Calculated properties

| Compound | Case | Theory | Remark | Result |
|---|---|---|---|---|
| gas-phase reaction Sc(Me-amd)Cp2 → Sc(CH3)Cp2 + CH3NCNCH3 | Me-amd: N,N'-dimethylacetamidinate | transition-state theory on ωB97M(2)//PBE0-D3(BJ) with Lindemann falloff | the same calculation in ωB97M-V missed its lab check on main-group rates; the saddle lies below the separated products; a bond opens before this saddle, over an unknown barrier | log10 of an upper bound on the rate constant in s⁻¹ (300 °C, in 100 Pa of N2) -9.6 |
| gas-phase reaction Si(OCH3)3(CH2CH2CH3) + SiH3NHSiH3 → Si(OCH3)2(N(SiH3)2)(CH2CH2CH3) + CH3OH | second reactant: a molecular model of an imide bridge; surface modeled: silicon nitride | ωB97X-D3(BJ) | - | Si-N distance (new bond in the first product) 1.72 Å; Si-N Mayer bond order (new bond in the first product) 1.07; Hirshfeld charge on the Si at the reaction site in the first product 0.49 e; H-O distance (new bond in the second product) 0.96 Å; H-O Mayer bond order (new bond in the second product) 0.98 |
| cyclo[CH(CH3)CH2CH2CH2CH2CH2] adsorbed on Mo(110) | - | rev-vdW-DF2 | - | zero-point energy change on adsorption -0.08 eV; net Bader charge on the adsorbate -0.07 e; work function change on adsorption (one adsorbate per 1.12 nm²) -0.76 eV; highest harmonic wavenumber of the adsorbate 2987 cm-1 |
| Na atom inserted into amorphous In₂O₃ | midgap Fermi level | PBEsol on r²SCAN geometries | not checked against measurements; a learned potential made the glass | most stable charge state 1 e |